DFT results

According to rev-vdW-DF2, CH<sub>3</sub> on MeCp-covered Ru(0001) (MeCp coverage 1.9 nm⁻²) (A = 1.59 nm²) (remark: this method missed its lab check on clean surfaces; the clean surface's cell may differ in width) has a change in adsorption energy relative to the clean surface (positive = weaker binding) of 0.18 eV. According to r2SCAN on HSE06 geometries, the As<sub>Ga</sub>-V<sub>Ga</sub> associate in cubic GaAs (charge -2, spin 1/2, about Cs symmetry, nucleus: As with 4 As at 2.50 to 2.58 Å, part of the defect, 2.58 Å from the atom with the most spin) (remark: the isotropic part lacks core polarization; in a test radical the isotropic part was over 25% off the all-electron value) has a Fermi contact hyperfine constant of ⁷⁵As of 2396 MHz and a ⁷⁵As dipolar hyperfine coupling A<sub>dip</sub> (A∥ = A<sub>iso</sub> + 2A_dip) of 16.8 MHz.